{"compound": "La₃Tl₄Sn₂", "space_group": "C2/m", "method": "SCAN+rVV10", "computed band gap [eV]": 0.0}
{"compound": "In₃PAsSb", "space_group": "Pm", "system": "under uniaxial strain of -2.4% in the [100] direction", "method": "HSE06", "computed band gap [eV]": 0.3}